{"compound": "cubic Au4BiSb3", "space_group": "Pm-3m", "method": "r2SCAN meta-GGA", "electrons per atom (filled shells, Au 5d)": 9.6, "band centre from the Fermi level (filled shells, Au 5d) [eV]": -4.81, "electrons per atom (filled shells, Bi 6s)": 1.9, "band centre from the Fermi level (filled shells, Bi 6s) [eV]": -11.16, "electrons per atom (filled shells, Bi 6p)": 3.2, "band centre from the Fermi level (filled shells, Bi 6p) [eV]": -3.49}
{"compound": "monoclinic Na4AgTeO6", "space_group": "C2/c", "method": "r2SCAN meta-GGA", "electrons per atom (filled shells, Ag 4d)": 9.5, "band centre from the valence band top (filled shells, Ag 4d) [eV]": -3.56, "electrons per atom (filled shells, Te 5s)": 0.7, "band centre from the valence band top (filled shells, Te 5s) [eV]": -9.66, "electrons per atom (filled shells, Te 5p)": 1.3, "band centre from the valence band top (filled shells, Te 5p) [eV]": -5.65}
{"compound": "trigonal ZnNiCoF6", "space_group": "P-31c", "method": "r2SCAN+U", "electrons per atom (filled shells, Zn 3d)": 10, "band centre from the valence band top (filled shells, Zn 3d) [eV]": -4.05, "electrons per atom (filled shells, Ni 3d)": 8.1, "band centre from the valence band top (filled shells, Ni 3d) [eV]": -2.50, "electrons per atom (filled shells, Co 3d)": 7.1, "band centre from the valence band top (filled shells, Co 3d) [eV]": -2.08}
{"compound": "Li2BaCd2Ge2", "space_group": "R-3m", "method": "r2SCAN meta-GGA", "electrons per atom (filled shells, Ge 4p)": 4.1, "band centre from the Fermi level (filled shells, Ge 4p) [eV]": -1.81}